{"compound": "indium zinc oxide (amorphous, 1 In per 2 Zn)", "system": "O atom (bonded to 1 In and 3 Zn; 3.14 Å from the defect) at an O vacancy (charge 0; the missing O was bonded to 4 Zn; nearest metals Zn at 1.6 Å, Zn at 1.7 Å, Zn at 1.8 Å, Zn at 2.4 Å and Zn at 3.4 Å)", "method": "HSE06 on r2SCAN geometries", "remark": "such values missed their lab check; a learned potential made the glass", "¹⁷O quadrupole coupling constant (C_Q) [MHz]": -1.50}
{"compound": "amorphous Ga2O3", "system": "O atom (bonded to 3 Ga; 2.47 Å from the defect) at interstitial H (charge +1; as a hydroxyl; nearest metals Ga at 2.5 Å, Ga at 2.5 Å, Ga at 2.7 Å, Ga at 2.9 Å and Ga at 3.1 Å)", "method": "HSE06 on r2SCAN geometries", "remark": "such values missed their lab check; a learned potential made the glass", "¹⁷O quadrupole coupling constant (C_Q) [MHz]": 5.88}
{"compound": "amorphous In-Ga-Zn oxide (In:Ga:Zn = 2:3:1)", "system": "O atom (bonded to 2 In and 1 Ga; 3.22 Å from the defect) at an O vacancy (charge 0; the missing O was bonded to 1 In and 2 Ga; nearest metals Ga at 1.5 Å, In at 1.9 Å, Ga at 2.4 Å, Ga at 3.3 Å and Ga at 3.7 Å)", "method": "DFT (r2SCAN)", "remark": "such values missed their lab check; a learned potential made the glass", "¹⁷O quadrupole coupling constant (C_Q) [MHz]": 4.94, "quadrupole asymmetry parameter η": 0.15}
{"compound": "a-InGaZnO (In:Ga:Zn = 5:1:3)", "system": "O atom (bonded to 3 In and 1 Zn; 3.97 Å from the defect) at interstitial H (charge -1; as a hydroxyl; nearest metals Zn at 2.6 Å, Zn at 2.6 Å, In at 2.6 Å, In at 2.6 Å and Ga at 2.7 Å)", "method": "HSE06 on r2SCAN geometries", "remark": "such values missed their lab check; a learned potential made the glass; metals trap two of the electrons, and in HSE06 such forms are almost never as stable as charge +1; includes a lasting rearrangement of the glass", "¹⁷O quadrupole coupling constant (C_Q) [MHz]": 2.62}
{"compound": "gallium zinc oxide (amorphous, 1 Ga per 5 Zn)", "system": "O atom (bonded to 4 Zn; 3.97 Å from the defect) at interstitial H (charge -1; as a hydroxyl; nearest metals Zn at 2.3 Å, Zn at 2.5 Å, Zn at 2.8 Å, Zn at 3.0 Å and Zn at 3.4 Å)", "method": "LAK on r2SCAN geometries", "remark": "such values missed their lab check; a learned potential made the glass; metals trap two of the electrons, and in HSE06 such forms are almost never as stable as charge +1; includes a lasting rearrangement of the glass", "¹⁷O quadrupole coupling constant (C_Q) [MHz]": 1.77}
{"compound": "amorphous In₂O₃", "system": "O atom (bonded to 4 In; 2.91 Å from the defect) at an O vacancy with one H 2.1 Å away (charge -1; as H on metal; the missing O was bonded to 3 In; the metals nearest to the vacant site are In at 1.6 Å, In at 1.8 Å, In at 2.1 Å, In at 3.6 Å and In at 3.8 Å)", "method": "HSE06 on r2SCAN geometries", "remark": "such values missed their lab check; a learned potential made the glass; it may ionize in a larger cell; metals trap two of the electrons, and in HSE06 such forms are almost never as stable as charge +1", "¹⁷O quadrupole coupling constant (C_Q) [MHz]": 2.63}
{"compound": "indium zinc oxide (amorphous, 1 In per 1 Zn)", "system": "O atom (bonded to 3 In and 1 Zn; 2.71 Å from the defect) at an O vacancy holding two H (charge 0; as two H on metals; the missing O was bonded to 3 In; nearest metals In at 1.9 Å, In at 2.3 Å, In at 2.4 Å, Zn at 3.2 Å and Zn at 3.3 Å)", "method": "DFT (r2SCAN)", "remark": "such values missed their lab check; a learned potential made the glass; includes a lasting rearrangement of the glass; the sign means little, as η is near 1", "¹⁷O quadrupole coupling constant (C_Q) [MHz]": -1.68, "quadrupole asymmetry parameter η": 0.95}
{"compound": "low-density non-crystalline InGaZnO₄ (mass density 5.24 g/cm³)", "system": "O atom (bonded to 2 In and 2 Zn; 3.78 Å from the defect) at an O vacancy with one H 3.7 Å away (charge -1; as H on metal; the missing O was bonded to 1 In and 2 Zn; the metals nearest to the vacant site are In at 1.7 Å, Zn at 1.8 Å, Zn at 1.9 Å, Zn at 2.5 Å and Zn at 3.2 Å)", "method": "LAK on r2SCAN geometries", "remark": "such values missed their lab check; a learned potential made the glass; metals trap two of the electrons, and in HSE06 such forms are almost never as stable as charge +1", "¹⁷O quadrupole coupling constant (C_Q) [MHz]": 0.94}
{"compound": "amorphous In-Ga-Zn oxide (In:Ga:Zn = 1:4:1)", "system": "O atom (bonded to 1 In, 1 Ga and 1 Zn; 3.89 Å from the defect) at an O vacancy (charge +2; the missing O was bonded to 1 In and 2 Ga; nearest metals Ga at 2.1 Å, In at 2.1 Å, Ga at 2.6 Å, Ga at 3.0 Å and In at 3.5 Å)", "method": "DFT (r2SCAN)", "remark": "such values missed their lab check; a learned potential made the glass", "¹⁷O quadrupole coupling constant (C_Q) [MHz]": 4.91, "quadrupole asymmetry parameter η": 0.72}
{"compound": "a-InGaZnO (In:Ga:Zn = 5:1:6)", "system": "O atom (bonded to 2 In and 1 Zn; to 2 In and 2 Zn without the defect; 2.60 Å from the defect) at interstitial H (charge -1; as H on metal; nearest metals Zn at 1.6 Å, In at 2.0 Å, Zn at 2.4 Å, Zn at 2.6 Å and Zn at 3.2 Å)", "method": "HSE06 on r2SCAN geometries", "remark": "such values missed their lab check; a learned potential made the glass; usually not the lowest form at this charge; includes a lasting rearrangement of the glass", "¹⁷O quadrupole coupling constant (C_Q) [MHz]": 4.18}
{"compound": "indium gallium oxide (amorphous, 3 In per 1 Ga)", "system": "O atom (bonded to 4 In; 2.82 Å from the defect) at an O vacancy (charge 0; the missing O was bonded to 2 In and 1 Ga; nearest metals In at 1.6 Å, Ga at 1.6 Å, In at 2.3 Å, In at 3.2 Å and Ga at 3.5 Å)", "method": "DFT (r2SCAN)", "remark": "such values missed their lab check; a learned potential made the glass", "¹⁷O quadrupole coupling constant (C_Q) [MHz]": -1.25, "quadrupole asymmetry parameter η": 0.70}
{"compound": "gallium zinc oxide (amorphous, 5 Ga per 1 Zn)", "system": "O atom (bonded to 1 Ga and 2 Zn; 3.11 Å from the defect) at interstitial H (charge -1; as a hydroxyl; nearest metals Ga at 2.3 Å, Ga at 2.4 Å, Ga at 2.6 Å, Ga at 2.7 Å and Zn at 3.1 Å)", "method": "LAK on r2SCAN geometries", "remark": "such values missed their lab check; a learned potential made the glass; metals trap two of the electrons", "¹⁷O quadrupole coupling constant (C_Q) [MHz]": 4.63}
{"compound": "gallium zinc oxide (amorphous, 1 Ga per 1 Zn)", "system": "O atom (bonded to 1 Ga and 3 Zn; 3.01 Å from the defect) at an O vacancy (charge +2; the missing O was bonded to 2 Ga and 2 Zn; nearest metals Ga at 1.8 Å, Ga at 2.0 Å, Zn at 2.1 Å, Zn at 2.6 Å and Zn at 3.4 Å)", "method": "DFT (r2SCAN)", "remark": "such values missed their lab check; a learned potential made the glass", "¹⁷O quadrupole coupling constant (C_Q) [MHz]": 2.86, "quadrupole asymmetry parameter η": 0.78}
{"compound": "a-InGaZnO (In:Ga:Zn = 2:1:3)", "system": "O atom (bonded to 3 In and 1 Zn at 1.99 to 2.37 Å), defect-free, melt-quenched sample 3", "method": "LAK on r2SCAN geometries", "remark": "such values missed their lab check; a learned potential made the glass", "¹⁷O quadrupole coupling constant (C_Q) [MHz]": 2.05}
{"compound": "indium gallium oxide (amorphous, 1 In per 2 Ga)", "system": "O atom (bonded to 1 In and 2 Ga at 1.85 to 2.17 Å), defect-free, melt-quenched sample 4", "method": "r2SCAN with semicore states", "remark": "such values missed their lab check; a learned potential made the glass", "¹⁷O quadrupole coupling constant (C_Q) [MHz]": 5.17}
{"compound": "amorphous In-Zn oxide (In:Zn = 2:1)", "system": "O atom (bonded to 3 In and 1 Zn at 1.91 to 2.37 Å), defect-free, quenched sample 8", "method": "r2SCAN with semicore states", "remark": "such values missed their lab check; a learned potential made the glass", "¹⁷O quadrupole coupling constant (C_Q) [MHz]": 2.80}